DFT results

## monoclinic PdPtNi$_{2}$Si$_{4}$ [Pm, #6]
SevenNet-0 (machine-learned potential) results
V/N: 13.8 Å³ per atom

## tetragonal YZrBi [I4/mmm, #139]
SevenNet-0 (machine-learned potential) results
V/N: 27.0 Å³ per atom